Calculated properties

According to HSE06 hybrid DFT, the O-vacancy pair (O_N–V_N) in zinc blende BN (charge +1, spin 1/2, about Cs symmetry, nucleus: O with 3 B at 1.54 to 1.55 Å, part of the defect, 2.27 Å from the atom with the most spin) (remark: this charge is never the stable one) has a principal component of A(¹⁷O) with the smallest absolute value of -30.7 MHz, a ¹⁷O HFC principal value A_ii (second largest in magnitude) of -30.8 MHz, a ¹⁷O principal hyperfine coupling constant (largest in magnitude) of -45.5 MHz and a core contribution to the ¹⁷O Fermi contact term of 3.40 MHz.
According to PBEsol ΔSCF on r2SCAN+rVV10 geometries, a surface C atom (bonded to 3 H, and to Cl of the adsorbate; 0.4 Å above the adsorbate-free surface's top heavy atom) beside reacted BCl3 (split into BCl2 (on O) and CH3Cl (with CH3 from the slab, with no bond to the surface)) on (101) face of alpha-cristobalite (SiO2) bearing 4.9 OCH3 groups per square nanometer (coverage 0.61 per nm²) (remark: its lab check passed, but had no case like this; other products may be lower) has a BE(C 1s) relative to E_vac of the surface prior to adsorption (single-line experimental calibration) of 290.68 eV.